Computed values

Calculations on ScMg6Y (space group P4/mmm, No. 123) with PET-MAD-S 1.6 (machine-learned potential) yield a bulk modulus B_0 of 41 GPa.
With DFT (LDA), we obtain for ZrSn2S4Se2 (space group Cm, No. 8) a bulk modulus B_0 of 37 GPa.
With rVV10, we obtain for Ba2SrSiCl2 (space group Immm) a bulk modulus B_0 of 25 GPa.
Calculations on NaLi2ScP2 (space group P-3m1, No. 164) with PET-OMat-S+D3(BJ) (machine-learned potential) yield a bulk modulus B_0 of 53 GPa.
With SevenNet-0 (machine-learned potential), we obtain for PdInNiSn2 (space group P3m1) a bulk modulus B_0 of 87 GPa.
With DFT-PBEsol, we obtain for VCr3SeS5 (space group P1, No. 1) (remark: not the ground state) a bulk modulus B_0 of 75 GPa.
Calculations on MgBiS2Br (space group C2/m) with DFT-PBEsol yield a bulk modulus B_0 of 44 GPa.
With MACE-MPA-0 (machine-learned potential), we obtain for Mg7S5SeTe (space group R3m, No. 160) a bulk modulus B_0 of 66 GPa.
With PET-OMat-S (machine-learned potential), we obtain for WMnIrRh (space group I-4m2, No. 119) (remark: not the ground state) a bulk modulus B_0 of 187 GPa.
Calculations on Ga2S2Se (space group Imm2, No. 44) with DFT-PBEsol yield a bulk modulus B_0 of 35 GPa.
Calculations on Cd2MgS2Te (space group P3m1, No. 156) with DFT-PBEsol yield a bulk modulus B_0 of 50 GPa.
With PET-OMat-S (machine-learned potential), we obtain for B2Ga2Al3Sb7 (space group R3m) a bulk modulus B_0 of 53 GPa.
Calculations on Sn4GeSi3 (space group R3m, No. 160) with SevenNet-l3i5 (machine-learned potential) yield a bulk modulus B_0 of 58 GPa.
With DFT-PBEsol, we obtain for LaTiSiGe2 (space group I-4m2, No. 119) a bulk modulus B_0 of 92 GPa.
With DFT-PBEsol, we obtain for ScMo5 (space group Cmmm) a bulk modulus B_0 of 219 GPa.
With DFT-PBEsol, we obtain for Hf3TiCN3 (space group Pmm2, No. 25) a bulk modulus B_0 of 272 GPa.